DFT results

[rev-vdW-DF2] the reaction Ru(dmpd)2* → Ru(CH3C(CH)CHC(CH2)CH3)(dmpd)* + H* on Ru(0001), dmpd: 2,4-dimethylpentadienyl (remark: this method puts whole depositions too far uphill): reaction energy E_rxn, non-interacting separate adsorbates = -3.37 eV
[rev-vdW-DF2//r2SCAN+rVV10] bare Mo(110), reaction MoO2Cl2 → MoOCl2* + O* at a full inhibitor layer of butanoic acid (bound by nPrCOOH → C4H7O* + O* + ½ H2; 3.9 per nm²), 1.54 nm² cell (remark: not checked against measurements; the inhibitors move aside, over an unknown barrier): ΔE_rxn (separated reactants → adsorbed products) = -1.91 eV